Calculated properties

AgCrP2Se6 in C2, sheet, 2 layers / DFT (PBE) / net magnetic moment: 0.3 μB/atom
Ti3In, (0001) slab, ca. 7 Å thick, outermost indium exchanged for hafnium / DFT (PBE) / net magnetic moment: 0.4 μB/atom